| crystal | space group | case | functional | remark | result |
|---|---|---|---|---|---|
| Ba₂WO₃F₄ | No. 9 | La_Ba center, crystallographic site 4a located at 0, 0.12, 0 | DD-RSH-CAM | further charges may be stable | (1+/0) donor level above the valence band 5.88 eV; (1+/0) donor level below the conduction band 1.52 eV |
| CaAu₅ intermetallic | No. 216 | (110) surface plane, terminated by a half layer of Au over CaAu₃ | r2SCAN | - | work function 4.5 eV |
| Cs₂PdI₂Br₄ | No. 139 | (101) surface plane, terminated by Cs over 2 Br and, on the other side, terminated by I over I | r2SCAN+rVV10 | - | averaged surface energy E_surf 0.22 J/m²; mean direction-averaged surface stress (tensile positive) 0.3 N/m |
| chalcopyrite copper gallium sulfide | - | Co_Cu center | r2SCAN with HSE06 band edges | - | (1+/0) donor level above the valence band 1.05 eV; (1+/0) donor level below the conduction band 1.10 eV |
| hafnium silicate (HfSiO₄) | No. 141 | N_O-V_O complex | PBE0 | the host may rearrange around N_O–v_O(+6); N_O–v_O(+6) may not be converged | (6+/3+) transition level above the valence band 0.91 eV |
| PtSi₃As₂ | No. 1 | Hᵢ center | DD-RSH-CAM | - | (1+/0) donor level above the valence band 0.54 eV; (1+/0) donor level below the conduction band 0.00 eV |
| Ti3Bi2 | R-3m | (10-11) surface, ending in Bi over Ti | r2SCAN | - | work function 4.1 eV |
| thorium tetrachloride (ThCl₄) | No. 141 | Thᵢ center | HSE06 | From another starting structure this defect rearranged the whole cell, so a lower form exists, its energies are upper limits, and its levels may be wrong | (4+/3+) transition level above the valence band 2.43 eV; (4+/3+) transition level below the conduction band 2.89 eV; (3+/2+) triple donor level above the valence band 2.92 eV; (3+/2+) triple donor level below the conduction band 2.40 eV; (2+/1+) double donor level above the valence band 4.17 eV; (2+/1+) double donor level below the conduction band 1.15 eV |
| zirconium cobalt antimonide Zr₅CoSb₃ | No. 193 | (0001) surface plane, terminated by Zr₃Sb₃ over Zr₂Co and, on the other side, terminated by Zr₂Co over Zr₃Sb₃ | r2SCAN | - | averaged surface energy E_surf 1.35 J/m²; mean direction-averaged surface stress (tensile positive) 1.5 N/m |
| magnesium gallium selenide Mg₂Ga₂Se₅ | No. 164 | - | r2SCAN+rVV10 | - | relaxation strain of the exfoliated layer 0.0 %; interlayer distance in the bulk crystal 16.00 Å; minimum interlayer atom–atom distance 3.96 Å |
| SrZn₂(AsO₄)₂ | No. 14 | Al_Zn center, at (0.08, 0.69, 0.05), Wyckoff 4e, for the growth condition that minimizes the defect's E_f | r2SCAN with HSE06 band edges | - | formation energy at the VBM for charge state +1 -2.78 eV; formation energy at the VBM for charge state -1 5.54 eV |
| W7MoSe16 | P-6m2 | Se on W's site, site 3k at 0.83 0.17 0.5 | r2SCAN+rVV10 with HSE06 band edges | - | (1+/0) donor level above the valence band 0.06 eV; (1+/0) donor level below the conduction band 1.42 eV; (0/1-) acceptor level above the valence band 0.81 eV; (0/1-) acceptor level below the conduction band 0.67 eV; (1-/2-) double acceptor level above the valence band 1.39 eV; (1-/2-) double acceptor level below the conduction band 0.09 eV |
| Ti5VC6 | C2/m | neutral Ti vacancy, site 2a at 0 0 0, Ti-rich | r2SCAN | - | unrelaxed formation energy E_f 8.61 eV; ΔM_tot 0.0 μ_B |
| alpha-arsenic triselenide | - | single As ↔ Se site swap, charge: 0 | r2SCAN+rVV10 | - | E_f (close antisite pair) 1.44 eV |
| baddeleyite-type hafnium oxide | - | Mg_Hf-Ta_Hf complex | HSE06 | the host may rearrange around Mg_Hf–Ta_Hf(+1) | total magnetization for charge state q = +1 0 μ_B |
| Ca3(PO4)2 | R-3m | Li on Ca's site, site 6c at 0 0 0.2 | r2SCAN with HSE06 band edges | further charges may be stable | 0–0 transition energy for electron capture starting from charge state 0 6.17 eV; Franck–Condon relaxation energy on electron trapping by the 0 charge state 1.84 eV; average phonon energy ⟨ħω⟩ for electron trapping at a defect of charge 0 71 meV; classical electron capture barrier for charge state 0 2.56 eV; E_em (radiative e⁻ capture, initial charge 0) 4.34 eV; PL band width W(300 K) for electron capture by the 0 state 0.91 eV |